Computed values

With r2SCAN, we obtain for ReCo2 (No. 227) an atomic volume of 12 A^3/atom. With r²SCAN+U, we obtain for Cs2AgNiF6 (No. 139) an atomic volume of 16 A^3/atom. With r2SCAN, we obtain for KNaHfO3 (No. 15) an atomic volume of 16 A^3/atom. Calculations on NiSb2Si2O10 (No. 2) with r²SCAN+U yield an atomic volume of 12 A^3/atom.